Computed values

formula & symmetry & system & method & bond length P-In (at the defect, 64-site cell, one k-point) [Å] \\
\hline
zinc-blende CdTe & F$\bar{4}$3m & complex formed by In replacing Cd and P replacing Te (InCd–PTe), charge state 0, C_3v symmetry & RPBE at r2SCAN's lattice & 2.527 \\